Computed values

## A15 V3Ge in Pm-3n, Ga substituting for Ge, 1 in 8
DFT-PBEsol results
substitution energy: 0.78 eV

## Mg8S6TeSe in Pm
DFT-PBEsol results
ΔEf: -1.31 eV atom⁻¹

## hafnium germanate (HfGeO4) in No. 14
SCAN results
theoretical bandgap: 3.18 eV

## AsCoLi in No. 129, point defect C_i^0, relative to the pure elements, supercell of 24 atoms
MACE-MPA-0 (machine-learned potential) results
E_form: 1.99 eV